We ran r2SCAN on TiFe2P2 (P-3m1, #164) and found that its net magnetic moment μ is 0.00 μB/atom.
When C6H6CdN4O4 (P-1) is calculated with r²SCAN+rVV10, the energy above the ground-state hull is 327 meV per atom, the E_coh is 4.70 eV atom⁻¹ and the crystal density is 2.34 g/cm^3.
When LaIr6Ge6 (P6/mmm, #191) is calculated with r2SCAN, the average volume per atom is 16.4 Å³ per atom.
When ZrFe4B2 (P42/mnm, #136) is calculated with r2SCAN (remark: metallic, and in good metals electrons carry most of the heat), the bulk modulus divided by modulus of rigidity is 1.69, the longitudinal acoustic velocity is 6.77 km/s, the v_t is 3.89 km/s, the v_m is 4.32 km/s, the Debye temperature is 579 K and the theoretical minimum κ_L is 1.6 W/m·K.